DFT results

r²SCAN+rVV10 predicts that WS₂, 6 layers, stacking sequence AbA/BcB/CaC/AbA/CaC/BcB (anion positions in capital letters, lowest atomic plane first) has a spacing between the facing atomic planes of layers 1 and 2 (from the bottom) of 3.130 Å, a spacing between the facing atomic planes of layers 2 and 3 (from the bottom) of 3.119 Å, a spacing between the facing atomic planes of layers 3 and 4 (from the bottom) of 3.117 Å, a spacing between the facing atomic planes of layers 4 and 5 (from the bottom) of 3.118 Å and a spacing between the facing atomic planes of layers 5 and 6 (from the bottom) of 3.129 Å.
rev-vdW-DF2 gives a 4-layer stack of GaS in AbbA BccB CbbC BccB stacking (sites lettered from the bottom, anions in capitals) (remark: not checked against measurements) a spacing between the facing atomic planes of layers 1 and 2 (from the bottom) of 3.124 Å, a spacing between the facing atomic planes of layers 2 and 3 (from the bottom) of 3.156 Å and a spacing between the facing atomic planes of layers 3 and 4 (from the bottom) of 3.162 Å.